First-principles data

AgAuF4 (Fmmm), K substituting for Ag, 1 in 4 by r²SCAN+D3(BJ) (remark: doubtful: it includes the strain energy of another functional's geometry) -> energy of substitution -4.10 eV
SnLiSc (F$\bar{4}$3m), substitutional Cd on the Li site ($\mathrm{Cd_{Li}}$), substituted fraction x = 1/8 by PBE -> energy of substitution 0.33 eV
Cu2ZnSnS4 (I-4), Au substituting for Zn, 1 in 4 by RPBE+D3 (remark: doubtful: it includes the strain energy of another functional's geometry) -> energy of substitution 1.99 eV
Al$_2$Ga$_3$InN$_6$ (Pm), substitutional Pb on the Al site ($\mathrm{Pb_{Al}}$) (site 2 of 2), substituted fraction x = 1/4 by LDA (remark: doubtful: it includes the strain energy of another functional's geometry) -> energy of substitution 5.77 eV
Y$_2$CaTe$_2$Se$_2$ (P2/m), substitutional As on the Se site ($\mathrm{As_{Se}}$), substituted fraction x = 1/8 by MACE-MPA-0 (machine-learned potential) -> energy of substitution 2.04 eV
zinc-blende GaN, substitutional Ge on the Ga site ($\mathrm{Ge_{Ga}}$), substituted fraction x = 1/27 by r²SCAN+rVV10 (remark: doubtful) -> energy of substitution 2.27 eV
Ag$_3$AsSe$_4$ (I$\bar{4}$2m), substitutional Hg on the Ag site ($\mathrm{Hg_{Ag}}$) (site 1 of 2), substituted fraction x = 1/12 by r²SCAN -> energy of substitution 0.21 eV
ordered Hf$_{0.5}$Zr$_{0.5}$H$_2$ (Imma), substitutional Ta on the Zr site ($\mathrm{Ta_{Zr}}$) (site 2 of 2), substituted fraction x = 1/4 by MACE-MPA-0 (machine-learned potential) (remark: doubtful: it relaxed to a cell whose proportions differ from the given one's by over 8%) -> energy of substitution 1.51 eV
MoV$_4$Ta (F$\bar{4}$3m), substitutional Nb on the vanadium site ($\mathrm{Nb_{V}}$), substituted fraction x = 1/16 by MACE-MPA-0 (machine-learned potential) -> energy of substitution 1.01 eV
ordered Sb$_2$Se$_{1.5}$Te$_{1.5}$ (P$\bar{1}$), substitutional Br on the Se site ($\mathrm{Br_{Se}}$) (3-fold site), substituted fraction x = 1/9 by r²SCAN+rVV10 (remark: doubtful: it includes the strain energy of another functional's geometry) -> energy of substitution -0.18 eV
ordered Cd$_{0.5}$Zn$_{0.5}$Se (P6$_3$mc), substitutional Br on the Se site ($\mathrm{Br_{Se}}$) (next to 1 Cd and 3 Zn), at a (0001) biaxial strain of -1.5% (ordered structure's axes), site fraction 1/16 by PET-OMat-S (machine-learned potential) -> energy of substitution 0.51 eV
Zr$_2$CS MAX phase (P6$_3$/mmc), substitutional Se on the S site ($\mathrm{Se_{S}}$), substituted fraction x = 1/8 by PBEsol -> energy of substitution 0.81 eV
Sn4S7Se (P1), Br substituting for S (site 4 of 7), 1 in 14 by revPBE+D3(BJ) (remark: doubtful: it includes the strain energy of another functional's geometry) -> energy of substitution 0.02 eV
Co$_3$Si (P6$_3$/mmc), substitutional Fe on the Co site ($\mathrm{Fe_{Co}}$), substituted fraction x = 1/18 by PET-OMat-S (machine-learned potential) -> energy of substitution -0.03 eV
Ge$_3$N$_4$ (I$\bar{4}$3d), substitutional Si on the N site ($\mathrm{Si_{N}}$), substituted fraction x = 1/16 by PBE (remark: doubtful) -> energy of substitution 2.75 eV
cubic Mg$_2$Si, substitutional Al on the Mg site ($\mathrm{Al_{Mg}}$), substituted fraction x = 1/32 by r²SCAN+rVV10 (remark: doubtful) -> energy of substitution 0.88 eV
MoWS$_2$Te$_2$ (P3m1), substitutional In on the W site ($\mathrm{In_{W}}$), substituted fraction x = 1/4 by PBE (remark: doubtful: it includes the strain energy of another functional's geometry) -> energy of substitution 3.23 eV
MoWNb$_2$S$_8$ (Pmm2), substitutional Ta on the Nb site ($\mathrm{Ta_{Nb}}$) (site 2 of 2), substituted fraction x = 1/4 by optB88-vdW -> energy of substitution -0.18 eV
Co2NiAl (I4/mmm), Cu substituting for Ni, 1 in 8 by PBEsol -> energy of substitution 0.55 eV
antiperovskite SnSr$_3$O (Pm$\bar{3}$m), substitutional Bi on the Sn site ($\mathrm{Bi_{Sn}}$), substituted fraction x = 1/7 by PET-OMat-S (machine-learned potential) -> energy of substitution -0.18 eV
GaB2N3 (Imm2), C substituting for N (3-fold site), 1 in 15 by PBEsol -> energy of substitution 3.85 eV
cubic VC, substitutional S on the C site ($\mathrm{S_{C}}$), substituted fraction x = 1/16 by PBE (remark: doubtful: it includes the strain energy of another functional's geometry) -> energy of substitution 0.35 eV
Ga$_2$InAs$_2$Sb (Cm), substitutional Si on the Ga site ($\mathrm{Si_{Ga}}$), at a (001) biaxial strain of -1% (ordered structure's axes), site fraction 1/10 by MACE-MPA-0 (machine-learned potential) -> energy of substitution 0.98 eV
ordered In$_{0.6}$Al$_{0.4}$P (Cm), substitutional Sb on the P site ($\mathrm{Sb_{P}}$) (site 4 of 5), substituted fraction x = 1/15 by PBE -> energy of substitution 1.07 eV
Al$_4$Ga$_4$P$_3$As$_5$ (Pm), substitutional S on the P site ($\mathrm{S_{P}}$) (next to 2 Al and 2 Ga), substituted fraction x = 1/6 by PBEsol -> energy of substitution 0.19 eV
Hf2ZrS5Se (P3m1), I substituting for Se, 1 in 4 by PET-OMat-S+D3(BJ) (machine-learned potential) -> energy of substitution 0.06 eV
AlGa$_2$As$_3$ (Cm), substitutional Sn on the Ga site ($\mathrm{Sn_{Ga}}$), substituted fraction x = 1/10 by PBE (remark: doubtful) -> energy of substitution 1.28 eV
ordered In$_{0.4}$Ga$_{0.6}$As (Cm), substitutional Cd on the In site ($\mathrm{Cd_{In}}$) (site 2 of 2), substituted fraction x = 1/6 by revPBE (remark: doubtful: it includes the strain energy of another functional's geometry) -> energy of substitution 0.71 eV
ordered Si$_{0.5}$Ge$_{2.5}$N$_4$ (Cc), substitutional S on the N site ($\mathrm{S_{N}}$) (site 6 of 8), substituted fraction x = 1/16 by MACE-MPA-0 (machine-learned potential) -> energy of substitution 0.97 eV
CsCl-type VMn, substitutional In on the vanadium site ($\mathrm{In_{V}}$), substituted fraction x = 1/16 by PBEsol -> energy of substitution 2.12 eV
NaNO2 (Imm2), W substituting for Na, 1 in 8 by PBEsol -> energy of substitution 2.79 eV
Ti$_2$ThO$_6$ (C2/c), substitutional Hf on the Ti site ($\mathrm{Hf_{Ti}}$), substituted fraction x = 1/8 by r²SCAN (remark: doubtful) -> energy of substitution -0.75 eV